First-principles data

* MoFePtNi (P4mm), (110) surface, 3.8 Å film: DFT (PBE) D(E) averaged from about 0.2 eV below to about 0.2 eV above E_F 0.972 states/eV per atom, near-E_F spin polarization -40.08 %, maximum local spin moment 3.010 μB